Simulation summary

## Pt4S (P-421c), at 10 GPa
rMS-RPBEl results
atomic volume: 14.3 Å³/atom